1. decomposition of chemisorbed or physisorbed CH₃C(O)CHCCH₂ to surface-bound CH₃CCHCCH₂ and O on Al/Sc-terminated Al₃Sc(111): optB88-vdW//rev-vdW-DF2 (remark: the same calculation in rev-vdW-DF2 missed its lab check) intrinsic activation energy of the surface step, from the adsorbed reactant 0.56 eV, apparent activation energy relative to the gas-phase reactant -2.73 eV
2. reaction Ni(CH₃CH(CH₃)NC(CH₂)NCH(CH₃)CH₃)* → Ni* + CH₃CH(CH₃)NC(CH₂)NCH(CH₃)CH₃* on Ni/Si-terminated NiSi(111): r2SCAN+rVV10//rev-vdW-DF2 (remark: this method puts whole depositions too far uphill) reaction energy with each species adsorbed separately -0.09 eV
3. F_Rh defect 0.2 Å beneath the Al/Rh-terminated (110) surface of RhAl, off-site relaxation of F: rev-vdW-DF2 height of F relative to the top atomic plane of the clean surface 1.08 Å, F displacement from the ideal lattice site 1.96 Å, closest fluorine–aluminum contact distance 1.90 Å, q_Bader(F) -0.95 e, largest host-lattice atomic displacement u_max 0.11 Å
4. amorphous indium gallium zinc oxide with an atomic ratio of In:Ga:Zn = 4:2:3, O atom (neighbours Ga at 1.86 Å (which has 4 O), Ga at 1.90 Å (4 O), In at 2.18 Å (5 O); 2.46 Å from the defect) at an O vacancy (charge 0; the missing O was bonded to 3 In; nearest metals In at 1.6 Å, In at 2.0 Å, In at 2.2 Å, Ga at 3.0 Å and Zn at 3.2 Å): HSE06 on r2SCAN geometries (remark: such values missed their lab check; a learned potential made the glass) C_Q(¹⁷O) 4.65 MHz, electric field gradient asymmetry parameter 0.40
5. amorphous SiO2, reaction Si-O + H2S → Si-SH + H-O of one molecule with one Si-O bond, at one 1.64 Å bond picked for a low product, with the attacked Si bonded to 4 O, and the leaving O to 2 Si at an angle of 128° to the bond, with the molecule beside it, before it reacts: r2SCAN+rVV10 (remark: a learned potential made the glass) Bader atomic charge Q of the attacked silicon centre 3.25 e, Bader charge on the leaving O atom -1.63 e, Bader charge of the molecule-derived S 0.06 e, partial charge (Bader) on the transferred H -0.01 e
6. slab model of the orthorhombic Pca21 ZrO₂ (100) surface (free-standing, 6 cation layers), polar axis ∥ c, double-sided H₂O adsorption at 2 per 26 Å² per face: r2SCAN+rVV10 (remark: not checked against measurements) avg. cation Bader charge, cation layer no. 1 from surface, avg. of both faces 2.67 e, avg. cation Bader charge, cation layer no. 2 from surface, avg. of both faces 2.68 e, avg. cation Bader charge, cation layer no. 3 from surface, avg. of both faces 2.68 e
7. zincblende ZnSe [F4̄3m, #216], Hᵢ center, charge +1, C3v symmetry, local vibrational mode: the 2nd highest of 2, a bend or wag of H across its bond to Se, 2-fold degenerate: r2SCAN harmonic vibrational frequency 358 cm^-1, harmonic wavenumber for a supercell of 64 lattice sites with single-k-point sampling 374 cm^-1
8. electron-impact fragmentation of TaOBr gas into the cation TaBr⁺ and the atomic anion O⁻: CCSD(T)//ωB97X-D3(BJ) (remark: not checked against measurements; a ground state's spin is unsure) 0 K thermochemical threshold energy 13.99 eV
9. Mo(C₆H₆)₂ adsorbed on Mo(110) with an O precoverage of 9.1 nm⁻², periodic surface cell of 1.75 square nanometres: rev-vdW-DF2 (remark: this method missed its lab check on clean surfaces) ΔE_ads (negative for stable adsorption) -1.80 eV, ΔE_ads relative to the clean surface (positive = weaker adsorption) 0.23 eV
10. clean Ge(111)-(2×2) with adatoms, reaction AsH3(g) → AsH2* + H* (dissociative adsorption; AsH2 goes to the Ge adatom and H to the Ge rest atom) at an adatom and the nearest rest atom (bare Ge and bare Ge), 1.66 nm² simulation cell: HSE06-D3(BJ)//r2SCAN+rVV10 (remark: not checked against measurements) ΔE_ads before reaction (negative if bound) -0.41 eV, energy change on going from the separated reactants to the product -1.27 eV
11. A-type La₂O₃, Br_O center, Wyckoff 1a site, coordinated by 6 La and 6 O, mean neighbour distance 2.94 Å: r2SCAN with HSE06 band edges (remark: a further charge may be stable; this method missed its lab check) lowest stable charge state 0.00 e
12. ferroelectric LiNbO₃ [R3c, #161], Ta_Li center: HSE06 PL FWHM (300 K, hole capture, initial charge +3) 0.58 eV
13. gaseous Mo(NtBu)2H2, name: bis(tert-butylimido)dihydridomolybdenum: ωB97M-V without VV10//ωB97X-D3(BJ) (remark: not checked against measurements) average static electronic dipole polarizability 24.8 Å³
14. gaseous MoO(NH2), name: amidooxomolybdenum: binary-encounter-Bethe (BEB) theory on Hartree-Fock orbitals with an ωB97M-V threshold (remark: not checked against measurements; Hartree-Fock's electronic state may differ from DFT's) k_ion (Maxwellian electrons, k_BT = 2 eV) 4.1e-16 m³/s, k_ion (Maxwellian electrons, k_BT = 3 eV) 2.5e-15 m³/s, k_ion (Maxwellian electrons, k_BT = 5 eV) 1.3e-14 m³/s, k_ion (Maxwellian electrons, k_BT = 10 eV) 6.2e-14 m³/s
15. 2H-AlN, Ge_Al–Si_Al pair, lowest-energy structure taken separately for each charge: r2SCAN (remark: not checked against measurements) lowest eigenvalue of the elastic dipole tensor in charge state 0 (positive for lattice expansion) 1.0 eV, middle principal value of the elastic dipole tensor P_ij at q = 0 (positive = expands the crystal) 1.6 eV, largest principal value of the elastic dipole tensor in charge state 0 (positive for lattice expansion) 16.1 eV
16. SiMe3F adsorbed on β-Si3N4(0001) with 6.0 NH2 and 6.0 NH per nm², intact molecule, surface coverage 0.67 nm^-2: HSE06-D3//r2SCAN+rVV10 (remark: not checked against measurements) binding energy to the surface (negative if bound) -0.48 eV
17. 4H-SiC [P6₃mc, #186], Cu_Si center, 2b site, CN = 4 (C), d_avg = 1.89 Å: DD-RSH-CAM (remark: less sure for a partly filled d or f shell; this method missed its lab check) transition level ε(+1/0) measured from the VBM 0.22 eV, transition level ε(+1/0) measured down from the CBM 3.11 eV, transition level ε(0/-1) measured from the VBM 1.20 eV, transition level ε(0/-1) measured down from the CBM 2.14 eV, transition level ε(-1/-2) measured from the VBM 1.69 eV, transition level ε(-1/-2) measured down from the CBM 1.65 eV
18. single Ru atom adsorbed at an A-type, square-microfaceted step of Pt(111): PBEsol (remark: the adatom is metastable, as it's lower once it enters or rearranges the surface) energy at the lower step edge relative to the terrace -1.352 eV
19. gaseous GaMe2(iBu), name: isobutyldimethylgallium: binary-encounter-Bethe (BEB) theory on Hartree-Fock orbitals with an ωB97M-V threshold (remark: not checked against measurements) total EI cross section (70 eV) 19.8 Å², total EI cross section (100 eV) 19.3 Å², total EI cross section (200 eV) 15.3 Å², total EI cross section (500 eV) 9.13 Å², total EI cross section (1000 eV) 5.60 Å²
20. gas-phase EI fragmentation C₄F₁₀ + e⁻ → [C₂F₅]⁺ + C₂F₅ + 2e⁻, parent molecule: decafluorobutane: B2GP-PLYP-D3(BJ)//ωB97X-D3(BJ) (remark: this method's mean absolute error is over its lab check's limit) 0 K thermochemical threshold energy 12.88 eV
21. gas-phase dissociative electron attachment e⁻ + Sn(CH2tBu)Cl3 → Sn(CH2tBu)Cl2⁻ + Cl: B2GP-PLYP-D3(BJ)//ωB97X-D3(BJ) (remark: not checked against measurements) 0 K thermochemical threshold energy 0.62 eV
22. reaction RhCp(CO)2* → RhCp(CO)* + CO* on Rh(111) precovered with 12.7 H per nm², periodic surface cell of 1.57 square nanometres: harmonic transition-state theory on optB88-vdW//rev-vdW-DF2 (remark: the same calculation in rev-vdW-DF2 missed its lab check on clean surfaces' barriers; may be too fast, as any rise to the separated fragments isn't counted) log10 of the forward rate coefficient in s⁻¹ at 200 °C 11.7, log10 of the forward rate coefficient in s⁻¹ at 300 °C 11.9, log10 of the forward rate coefficient in s⁻¹ at 400 °C 12.1, log₁₀ of the reaction probability per gas-surface collision at 300 °C, without blocking by the layer 0.0
23. graphite cut parallel to the (0001) plane, one impact of a neutral 14 eV Ar atom, snapshot at maximum force on the projectile, 60° off normal, 0 K slab, initial line of flight 1.42 and 1.17 Å from two outermost-layer C atoms: r2SCAN (remark: not checked against measurements; one trajectory, not a mean) system potential energy measured from that of the unperturbed target and the free projectile 3.01 eV
24. gas-phase dissociation SeH(OtBu) → SeH + OtBu: r2SCAN-D4//ωB97X-D3(BJ) (remark: not checked against measurements) D_0 2.05 eV
25. nitrogen in-diffusion at Ru(0001), adsorbed nitrogen at 5.2 atoms per nm² (3 per cell), only the most loosely bound atom leaving the adlayer, from its most favorable surface site to its most favorable site at most 2.15 Å below the surface: rev-vdW-DF2 + harmonic transition-state theory (remark: not checked against measurements) decimal logarithm of the rate constant k in reciprocal seconds at 200 °C -16.1, decimal logarithm of the rate constant k in reciprocal seconds at 300 °C -11.0, decimal logarithm of the rate constant k in reciprocal seconds at 400 °C -7.5
26. the gas-phase reaction TaI4 → TaI3 + I: a collision-limit estimate on ωB97M-V//PBE0-D3(BJ) (remark: not checked against measurements) upper bound on log10(k∞/s⁻¹) at 200 °C -13.4, upper bound on log10(k∞/s⁻¹) at 300 °C -8.0, upper bound on log10(k∞/s⁻¹) at 400 °C -4.2
27. wz-AlN:Ca,Zr with 8.33% Ca and 8.33% Zr as percentages of all cation sites, no applied stress, one SQS realization with cell contents Al₄₀Ca₄Zr₄N₄₈: r2SCAN+rVV10 average effective coordination number of N 3.7, d_mean(N), bond length 1.918 Å
28. amorphous Ga2O3, O atom (bonded to 2 Ga; 2.69 Å from the defect) at interstitial H (charge -1; as a hydroxyl; nearest metals Ga at 2.4 Å, Ga at 2.5 Å, Ga at 2.5 Å, Ga at 2.6 Å and Ga at 2.9 Å): HSE06 on r2SCAN geometries (remark: such values missed their lab check; a learned potential made the glass; metals trap two of the electrons, and in HSE06 such forms are almost never as stable as charge +1) C_Q(¹⁷O) 5.34 MHz
29. Ga1 Sb1 [F4̄3m, #216], germanium on a gallium site at an antiphase domain boundary lying on (110), charge state +1, relative to its bulk site: r2SCAN (VASP) (remark: not checked against measurements) E_site at d = 1.0 Å from the fault center (neighbors: 1 Ga, 3 Sb) -0.267 eV, relative energy of the site adjacent to 4 antimony atoms at a distance of 3.3 Å from the middle of the fault 0.011 eV, relative energy of the site adjacent to 4 antimony atoms at a distance of 5.4 Å from the middle of the fault -0.011 eV
30. monoclinic (P21/c) HfO2 with Si on 12.5% of the cation sites, with the dopants filling adjacent cation planes in turn, normal to the polar phase's b axis, stress-free, Hf28Si4O64 cell: HSE06 (remark: not checked against measurements; the monoclinic phase is strongly distorted) calculated band gap (counting any defect levels) 5.73 eV
31. SiBr₄ on (2×1) Si₀.₅Ge₀.₅(100) with the dimer dangling bonds saturated by hydrogen, one H per dimer atom, intact molecule, surface coverage 0.82 nm^-2: rev-vdW-DF2//r2SCAN+rVV10 (remark: not checked against measurements; one random arrangement of the alloy) binding energy to the surface (negative if bound) -0.36 eV
32. Br2 Zr1 [R3̄, #148]: rev-vdW-DF2 (remark: has imaginary modes; open d shells are described poorly without a U) atomic volume 27.5 Å3/atom